Computed values

At the r2SCAN + T-matrix and Boltzmann transport level, Sc incorporated on the Zn sublattice in zinc(II) oxide (charge state +1, free-carrier scattering neglected, defect concentration 1 × 10²⁰ cm⁻³) (remark: this method missed its lab check on dopants that give free carriers; the defect's scattering is probably a little low) shows a κ_lat perpendicular to c at 300 K of 41.0 W/(m·K) and a c-axis lattice thermal conductivity κL at 300 K of 41.2 W/(m·K). According to r2SCAN+rVV10, RuO4 adsorbed on bare Mo(110) (coverage 0.89 per nm², intact) (remark: this method missed its lab check; partly dissociated, with a bond stretched by over 18%; at best metastable, as a reacted form is lower in r2SCAN+rVV10) has an adsorption energy (negative if bound) of -8.13 eV. According to LAK on r2SCAN geometries, germanium-doped R3m InGaZnO4 with a dopant concentration of 3.1×10²¹ cm⁻³ (25% of the zinc sites) (crystal with separate Ga and Zn layers, neutral dopants in a periodic supercell, undoped r2SCAN lattice parameters, without SOC) (remark: not checked against measurements) has a M_rms·V_cell for dopant scattering of electrons (q = 1.12 Å⁻¹, states 2.69 eV from Ec) of 58 eV Å³. At the ωB97M-V/SMD//B3LYP-D4 with 12 explicit outer waters level, the complexation reaction [Ru(HO2)(OH)3(H2O)2] + H2O2 ⇌ [Ru(HO2)2(OH)2(H2O)2] + H2O in aqueous medium (ligand, in any protonation state: peroxide) (remark: not checked against measurements, and ωB97M-V/SMD's mean absolute error on binding constants is 1.8 log units) shows a logarithm of the equilibrium constant (log_10 K) at 25 °C of 5.8 and a standard molar Gibbs energy of reaction at 25 °C of -33.0 kJ mol⁻¹. At the DFT (PBEsol) level, the band of the scissor of PH2 bonded to Si (one mode per cell) at the reacting site after the step PH3(g) → PH2* + H* (at the two atoms of one dimer (bare Si and bare C)) on clean (2 × 1) Si(001) surface (slab model with a cell area of 2.4 nm²) (remark: not checked against measurements; the product may have lower forms; rough, from few k-points) shows an IR band intensity per simulation cell (sum over both field directions parallel to the surface) of 10 km/mol. According to r2SCAN+rVV10, the etch step XeF2(g) → F (on 2 Cu) + XeF (on 2 Cu) (XeF2 breaking its Xe-F bond) on Cu(110) at zero adsorbate coverage (in-plane supercell area: 1.08 nm2) has a change in zero-point energy from the separated reactants to the product of -0.01 eV. At the DFT-LDA level, wurtzite ZnO doped with 50% Mg on the cation sites (film orientation (0001), -3% biaxial strain, single quasi-random Zn24Mg24O48 supercell, mono-domain) (remark: not checked against measurements) shows a piezoelectric tensor element e33 of 1.10 C m⁻², a piezoelectric tensor element e31 of -0.77 C m⁻², a piezoelectric tensor element e15 of -0.64 C m⁻² and an e31,eff of a substrate-clamped thin film of -1.27 C m⁻². According to PBEsol ΔSCF on r2SCAN+rVV10 geometries, an O atom (in C6H15O3Si; bonded to C and Si; one of 2 alike) of reacted Si(OEt)4 (split into C6H15O3Si (on O) and C2H5O (on Si)) on dehydrated amorphous SiO2 with strained, exposed Si sites and 1.4 free OH/nm² (adsorption density 0.69 nm⁻²) (remark: not checked against measurements; one small patch, and a learned potential made the glass; the surface is metastable, as it has a lower form; other products may be lower) has an O 1s core-level shift relative to O bonded to C and Si in gas-phase TEOS of 0.07 eV.